DFT results

| crystal | space group | method | computed band gap [eV] | measured |
|---|---|---|---|---|
| RbKTcBr6 | P-31c, No. 163 | HSE06 | 2.86 | - |
| Mg4GaSn2 | P1 | r2SCAN | 0.00 | - |
| Rb4AgAuSb2 | C2/m | r²SCAN+rVV10 | 1.41 | - |
| orthorhombic bixbyite Mn2O3 | - | HSE06 | 1.55 | Mn2O3 (ζ, perovskite, P-1): band gap 0.45 eV (direct) |
| CaAu6Sn | P-1, No. 2 | HSE06 | 0.00 | - |
| SnGeSb2 | R-3m, No. 166 | r²SCAN+rVV10 | 0.00 | - |
| C4H7N7O4 | P-1, No. 2 | HSE06 | 2.82 | - |
| cubic NpP2O7 | - | r2SCAN | 1.72 | - |